Calculated properties

Crystal & Space group & Case & Functional & Remark & Result \\
\hline
amorphous phase of In-Ga-Zn-O with 1:1:4 cation stoichiometry & - & Zn atom (bonded to 3 O and 1 H; to 4 O without the defect; 1.75 Å from the defect) at an O vacancy holding two H (charge +2; as one H on metal and a hydroxyl; the missing O was bonded to 1 Ga and 2 Zn; nearest metals Ga at 1.8 Å, Zn at 1.9 Å, Zn at 2.9 Å, Ga at 3.3 Å and Zn at 3.4 Å) & HSE06 on r2SCAN geometries & such values missed their lab check; a learned potential made the glass & ⁶⁷Zn quadrupole coupling C_Q (eQV_zz/h) -16.3 MHz \\
MeOH adsorbed on fluorinated bixbyite In2O3(111), with 3.4 bridging F per nm² & - & coverage 0.56 × 10¹⁴ cm⁻², molecular state & RPBE-D3//r2SCAN+rVV10 & not checked against measurements & E$_{ad}$ (negative values indicate attraction to the surface) -0.99 eV \\
CdS & No. 186 & (0001) intrinsic stacking fault with ...ABABCACA... stacking, in-plane biaxial strain of −2% (negative = compressive) & PBEsol on r2SCAN geometries & - & potential energy offset for electrons across the fault, cation-face side minus anion-face side -0.042 eV \\
LaF3(0001) & - & reaction La* + 3 F* + 2 Sn(acac)2(g) → La vacancy + LaF(acac)2(g) + 2 SnF(acac)(g) at a top La atom (originally bonded to 9 F), 1.33 nm² cell & RPBE//r2SCAN+rVV10 & r2SCAN+rVV10 missed its lab check on which materials etch & overall reaction energy, normalized per atom removed 1.68 eV \\
the gas-phase dissociation SnCl4(NHMe2)⁺ (in loosely held pieces) → SnCl3(NHMe2) + Cl⁺ & - & - & ωB97M-V//ωB97X-D3(BJ) & not checked against measurements & dissociation energy at 0 K 7.74 eV \\
loss of CF$_{3}$ from C$_{3}$F$_{6}$ to give C$_{2}$F$_{3}$ in the gas phase & - & parent molecule: hexafluoropropene & B2GP-PLYP-D3(BJ)//ωB97X-D3(BJ) & not checked against measurements & bond dissociation energy at 0 K 4.63 eV \\
acid dissociation C$_{6}$H$_{10}$N$_{3}$O$_{2}$⁺ ⇌ C$_{6}$H$_{9}$N$_{3}$O$_{2}$ + H⁺ in water & - & ligand, in any protonation state: L-histidinate & ωB97M-V/SMD//B3LYP-D4 with 12 explicit outer waters plus a DLPNO-CCSD(T) correction found without them & the method's mean absolute error on like measurements is 1.0 log units & acid dissociation exponent at 25 °C 6.0 \\
H$_{3}$O⁺-mediated Si–O bond hydrolysis in Si(OSiH$_{3}$)$_{3}$–OSiH$_{3}$ (SiO$_{2}$ cluster model) in aqueous solution & - & plus 3 explicit H2O, etchant conc. 1 M, proceeding associatively & LC-ωPBE-D3(BJ)/SMD//B3LYP-D4 & this method missed its lab check; the vibrations don't confirm a saddle; probably too high, as the hydronium must stay beside the bond & ΔG‡(25 °C, largest rise from reactants or any earlier minimum) 97.9 kJ/mol; log₁₀(k$_{TST}$/s⁻¹) per bond (25 °C, [etchant] = 1 M) -4.4 \\